Calculated properties

formula & case & method & remark & result \\
\hline
antiphase boundary on (1 1 0) with displacement vector 1/2[1 -1 0] in L12 Al3Li & - & r2SCAN meta-GGA & - & excess volume divided by interface area, δV 0.04 Å; smallest distance between two Li atoms 2.95 Å; closest Li-Al approach 2.79 Å; smallest distance between two Al atoms 2.81 Å \\
the gas-phase abstraction Zn(CH3)2 + H → Zn(CH2)(CH3) + H2 & - & transition-state theory with Eckart tunneling on PW6B95-D3(BJ)//ωB97X-D3(BJ) & - & log10 of the high-pressure-limit rate constant (cm³ molecule⁻¹ s⁻¹) at 100 °C -13.9; log10 of the high-pressure-limit rate constant (cm³ molecule⁻¹ s⁻¹) at 200 °C -13.2; log10 of the high-pressure-limit rate constant (cm³ molecule⁻¹ s⁻¹) at 300 °C -12.7; log10 of the high-pressure-limit rate constant (cm³ molecule⁻¹ s⁻¹) at 400 °C -12.3 \\
amorphous SiO$_2$ with 4.1×10¹⁴ OH/cm² & reaction O-H* + BuCCH → O-(BuCCH·H)* (BuCCH = 1-hexyne), A = 1.45 nm², P = 10 Pa & transition-state theory on rev-vdW-DF2//r2SCAN+rVV10 & this method missed its lab check on sticking probabilities; one patch of a glass that a learned potential made; the slab has a lower form & log10 of the net rate per site in s⁻¹ at 150 °C, for this reaction in the absence of competing ones -6.9; log10 of the net rate per site in s⁻¹ at 250 °C, for this reaction in the absence of competing ones -5.8; log10 of the net rate per site in s⁻¹ at 350 °C, for this reaction in the absence of competing ones -5.1; log10 of the net rate per site in s⁻¹ at 450 °C, for this reaction in the absence of competing ones -4.7 \\
a parallel bilayer of SnS2 in AbC CaB stacking & sites lettered from the bottom, anions in capitals & DFT-LDA & not checked against measurements & bilayer energy minus that of the AbC AbC stacking sequence 79.58 meV per unit cell; vertical distance between the nearest atomic planes of adjacent layers 3.630 Å \\
gas-phase dissociative ionization e⁻ + MoCp(CO)(NO) → MoCp(CO) + NO⁺ + 2 e⁻ & - & r2SCAN-D4//ωB97X-D3(BJ) & not checked against measurements; a ground state's spin is unsure & reaction threshold energy from thermochemistry at 0 K 13.31 eV \\
a free-standing (001) film of 10 cation layers cut from rutile (P42/mnm) TiO2 & at +2% biaxial strain, bare & r2SCAN+rVV10 & not checked against measurements & mean bond length of oxygen with 2 cation neighbours on the face of higher vacuum level E$_{vac}$ 1.87 Å; average partial charge (Bader) of O with cation coordination number 2 at the higher-vacuum-level termination -1.13 e; mean bond length of oxygen with 3 cation neighbours on the face of higher vacuum level E$_{vac}$ 1.97 Å; average partial charge (Bader) of O with cation coordination number 3 at the higher-vacuum-level termination -1.13 e \\
underdense amorphous InGaZnO$_4$ of density 5.24 g/cm³ & In atom (bonded to 5 O at 2.08 to 2.16 Å), pristine, quenched model 4 & HSE06 on r2SCAN geometries & such values missed their lab check, which had only other elements; a learned potential made the glass & ¹¹⁵In NQCC (C_Q) 120 MHz \\
otherwise H-covered Ge(001)-2×1 & loss peak (mostly the symmetric Ge-H stretch of GeH3 bonded to Ge) in the infrared difference spectrum (after less before, reacting groups only, field normal to the surface, 20 cm-1 line width) of the step GeH3* → GeH* + H2(g) (at the two atoms of one dimer (Ge-GeH3 and Ge-H)), 2.6 nm² cell & r2SCAN+rVV10 & the product may have lower forms & vibrational frequency in the harmonic approximation 2119 cm⁻¹ \\